low-cristobalite SiO<sub>2</sub> (101) facet carrying trimethylsilyloxy groups at 2.4/nm² and OH at 2.4/nm², Zr atom (in a molecule with no bond to the surface; bonded to 4 N) of intact adsorbed Zr(NEtMe)4, coverage 0.61 per nm² | r2SCAN+rVV10 (remark: one of several forms of this termination) | distance from Zr to its nearest bonded N neighbour 2.05 Å | maximum bond distance r<sub>max</sub>(Zr–N) 2.08 Å | vertical position with respect to the top non-H surface atom prior to adsorption 2.0 Å